DFT results

TaH2 in Fm-3m, (111) surface, 10.4 Å film; r²SCAN; work function: 4.1 eV
SrMg2ScAu4 in R-3m, neutral Sc-on-Au antisite (4-fold site), 32-atom cell, from the pure elements; MACE-MPA-0 (machine-learned potential); formation energy: 2.2 eV
TiCoNiZn in F-43m; r2SCAN+rVV10; density of states within about 0.2 eV of the Fermi level: 0.837 states/eV per atom; mean Fermi velocity: 2.838 10⁵ m/s
In2CuLiS4 in I-4, No. 82, neutral In antisite on the Cu site (InCu), 40-site supercell; r²SCAN; mean outward shift of the defect site's first shell of neighbours: 0.524 Å; largest shift of a host atom: 0.531 Å
Al4Ir7RuTi4 in I41/amd, No. 141, well-separated dopants; r²SCAN; shortest distance between the two Ru atoms: 5.299 Å
ordered In0.25Ga0.5Al0.25P in I-4, No. 82, neutral Ga antisite on the In site (GaIn), supercell size: 40 atoms, reference: pure elements; SevenNet-0 (machine-learned potential); formation energy: -0.4 eV
(110) MoW2Ta surface in Fm-3m, No. 225, 4.5 Å thick film; r2SCAN+SOC; density of states within about 0.2 eV of the Fermi level: 0.868 states/eV per atom
ordered In0.5Ga0.5S0.5Se0.5 in C2/m, No. 12, P-for-S substitution (PS), substituted fraction x = 1/6; LDA (remark: doubtful); net spin moment of the cell: 0.333 μB; largest spin moment on one atom: 0.175 μB
Al5CuPtAg in Cmcm, No. 63; EAM (force field); shear modulus (Hill average): 42.94 GPa; Young's modulus (Hill average): 112.9 GPa; highest zone-centre vibration of the computed cell: 318.5 cm⁻¹; energy of mixing from Ag2CuAl5 and Pt2CuAl5 in the Cmmm structure: 52.55 meV/atom; Poisson's ratio (Hill average): 0.315; longitudinal speed of sound in a polycrystal: 4.876 km/s
GaNi5Se2 in I4/mmm, No. 139, freestanding sheet, 2 layers thick; r2SCAN+rVV10; cleavage energy: 0.5 J/m2
Pd2CrO6 in C2/m, No. 12, freestanding sheet, 2 layers thick; r2SCAN+rVV10; mean distance to the nearest neighbour: 1.958 Å; height between the outermost atoms: 6.331 Å; mean spacing of the layers: 4.342 Å
Mn4NbTi3 in Pmmm, No. 47, Ta-for-Ti substitution (TaTi) (14-fold site), substituted fraction x = 1/12; PET-OMAD-S (machine-learned potential); substitution energy: -0.1 eV